Computed values

Cr3Si (Fm-3m, #225), (110)-oriented surface, film 4.0 angstroms in thickness
functional: PBE
remark: doubtful: it includes the strain energy of another functional's geometry
surface energy γ: 2.4 J/m^2

W2MoTaN4 (P3m1, #156), (11-20)-oriented surface, film 4.3 angstroms in thickness
functional: PBE
surface energy γ: 2.5 J/m^2

vacancy-ordered double perovskite Cs2PtBr6, (110)-oriented surface, film 3.8 angstroms in thickness
functional: r2SCAN
surface energy γ: 0.1 J/m^2

ThB12 (Fm-3m, #225), (001)-oriented surface, film 7.6 angstroms in thickness
functional: PBEsol
surface energy γ: 3.8 J/m^2

Ni2In3 (P-3m1, #164), (0001)-oriented surface, film 5.3 angstroms in thickness
functional: PBEsol
surface energy γ: 1.1 J/m^2

Mg3F2Br4 (I4/mmm, #139), (100)-oriented surface, film 15.7 angstroms in thickness
functional: MACE-MPA-0 (machine-learned potential)
surface energy γ: 0.0 J/m^2

rock-salt ZnO, (001)-oriented surface, film 6.4 angstroms in thickness
functional: PW91
remark: doubtful: it includes the strain energy of another functional's geometry
surface energy γ: 0.5 J/m^2

Cu3Sn (P6_3/mmc, #194), (0001)-oriented surface, film 8.5 angstroms in thickness
functional: PBE
remark: doubtful: it includes the strain energy of another functional's geometry
surface energy γ: 0.7 J/m^2

bcc Mo, (110)-oriented surface, film 15.4 angstroms in thickness
functional: MACE-MPA-0 (machine-learned potential)
surface energy γ: 2.8 J/m^2
experimental value: Mo (bcc, Im-3m): mean surface energy 2.2 J/m²

ordered Ge0.5Si0.5O2 (P2_1/c, #14), (001)-oriented surface, film 4.7 angstroms in thickness
functional: PBEsol+D3
remark: doubtful: it includes the strain energy of another functional's geometry
surface energy γ: 1.6 J/m^2

K3P (P6_3/mmc, #194), (0001)-oriented surface, film 15.2 angstroms in thickness
functional: PBE+D3
remark: doubtful: it includes the strain energy of another functional's geometry
surface energy γ: 0.3 J/m^2

AuInSn (R-3m, #166), (11-20)-oriented surface, film 4.7 angstroms in thickness
functional: r2SCAN+SOC
remark: doubtful: it includes the strain energy of another functional's geometry
surface energy γ: 0.6 J/m^2

CrCo (P4/mmm), (110) surface, 3.5 Å film
functional: PBEsol
remark: doubtful
surface energy γ: 3.4 J/m^2

ordered Hf0.5Zr0.5O2 (Pmmn, #59), (010)-oriented surface, film 5.4 angstroms in thickness
functional: LDA
remark: doubtful: it includes the strain energy of another functional's geometry
surface energy γ: 2.3 J/m^2

BeGeAs2 (R3m, #160), (11-20)-oriented surface, film 5.7 angstroms in thickness
functional: WC
remark: doubtful: it includes the strain energy of another functional's geometry
surface energy γ: 0.9 J/m^2

PtPdGe2 (Pmn2_1, #31), (100)-oriented surface, film 9.1 angstroms in thickness
functional: PBEsol
surface energy γ: 1.4 J/m^2

CoFe (Cmmm, #65), (100)-oriented surface, film 7.1 angstroms in thickness
functional: PBE
surface energy γ: 2.5 J/m^2

SnO2 (P3_221, #154), (0001)-oriented surface, film 6.3 angstroms in thickness
functional: MACE-MPA-0 (machine-learned potential)
surface energy γ: 0.6 J/m^2

ordered Hf0.25Ti0.75N (C2/m, #12), (010)-oriented surface, film 6.1 angstroms in thickness
functional: MACE-MPA-0 (machine-learned potential)
surface energy γ: 2.6 J/m^2

MgZn3O4 (Amm2), (010) surface, 4.0 Å film
functional: PBEsol+D3(BJ)
remark: doubtful: it includes the strain energy of another functional's geometry
surface energy γ: 3.0 J/m^2

NiPdSi2 (Pmn2_1, #31), (100)-oriented surface, film 10.2 angstroms in thickness
functional: PET-OMat-S (machine-learned potential)
surface energy γ: 1.4 J/m^2

Ga2AlAs2Sb (Imm2, #44), (010)-oriented surface, film 8.3 angstroms in thickness
functional: LAK
remark: doubtful: it includes the strain energy of another functional's geometry
surface energy γ: 0.6 J/m^2

Zn2AsBr (R3m), (11-20) surface, 10.1 Å film
functional: PBEsol
remark: doubtful: it includes the strain energy of another functional's geometry
surface energy γ: 0.2 J/m^2

WGeSi (P4/nmm), (100) surface, 9.8 Å film
functional: PBEsol
surface energy γ: 2.5 J/m^2

Hf2TiCN2 (I4/mmm), (001) surface, 6.9 Å film
functional: PET-OMat-S (machine-learned potential)
surface energy γ: 0.8 J/m^2

TlIn (R-3m), (11-20) surface, 7.0 Å film
functional: LDA (VWN)
remark: doubtful: it includes the strain energy of another functional's geometry
surface energy γ: 0.5 J/m^2

HgZnTe2 (R3m), (11-20) surface, 6.7 Å film
functional: PBE+D3(BJ)
remark: doubtful: it includes the strain energy of another functional's geometry
surface energy γ: 0.4 J/m^2

In2Ga2AlAs5 (R3m, #160), (11-20)-oriented surface, film 6.3 angstroms in thickness
functional: PET-MAD-S 1.6 (machine-learned potential)
surface energy γ: 0.7 J/m^2

Nb2V2CN3 (Cm, #8), (010)-oriented surface, film 4.6 angstroms in thickness
functional: r2SCAN
remark: doubtful: it includes the strain energy of another functional's geometry
surface energy γ: 2.7 J/m^2

Ru2PtNi (P4mm, #99), (110)-oriented surface, film 9.5 angstroms in thickness
functional: r2SCAN
remark: doubtful: it includes the strain energy of another functional's geometry
surface energy γ: 2.7 J/m^2

CoNiSi4 (P4/mmm), (101) surface, 12.3 Å film
functional: PBE
remark: doubtful: it includes the strain energy of another functional's geometry
surface energy γ: 1.3 J/m^2

fluorite CdF2, (110)-oriented surface, film 7.5 angstroms in thickness
functional: PET-MAD-S 1.6 (machine-learned potential)
surface energy γ: 0.7 J/m^2